{"formula": "a Si dangling bond (backed by two C and one N) near the interface of nitrided SiO2 on 4H-SiC(11-20)", "case": "0.6 Å into the 4H-SiC from interface 2, total charge +1, reaction: Si-H → bare Si + H in a nearby bond", "xc": "HSE06", "remark": "one path at one site in one model; the bonds that change differ from those named; an end point may not be fully relaxed; this method missed its lab check", "energy of the transition state relative to the neutral passivated site alone and a hole at the valence edge of 4H-SiC [eV]": 2.06, "energy of the final state relative to the neutral passivated site alone and a hole at the valence edge of 4H-SiC [eV]": 1.84}